Computed values

InGaZnO4 (amorphous, low density, 5.53 g/cm³), Zn atom (neighbours O at 1.90 and 1.96 Å; H at 1.55 Å; nearest metal Zn at 2.98 Å; 1.55 Å from the defect) at an O vacancy holding two H (charge 0; as two H on metals; the missing O was bonded to 3 In and 1 Ga; nearest metals Ga at 1.9 Å, In at 2.3 Å, In at 2.4 Å, In at 2.8 Å and In at 3.6 Å) by r2SCAN (remark: such values missed their lab check; a learned potential made the glass; includes a lasting rearrangement of the glass) -> quadrupole coupling C_Q of ⁶⁷Zn 46.4 MHz, field-gradient asymmetry η 0.76